DFT results

Within transition-state theory on rev-vdW-DF2//r2SCAN+rVV10 (no better than guessing on published processes), the initial uptake of tricarbonyl(trimethylenemethane)ruthenium after the inhibitor trimethoxy(propyl)silane (100 Pa; a full layer wherever it stays) on bare Ru(0001) surface relative to amorphous Ta2O5 with 4.7 OH nm⁻² (precursor partial pressure 10 Pa) (remark: this method missed its lab check on sticking probabilities; first steps on ideal surfaces, not a film's selectivity; one patch of a glass that a learned potential made; the slab has a lower form; this approach missed its lab check on selectivity; uptake on Ru(0001) may be too high; uptake on Ta2O5 may be too high) is found to have a log10 of the uptake rate ratio of Ru(0001) to Ta2O5 at 150 °C of 6.5.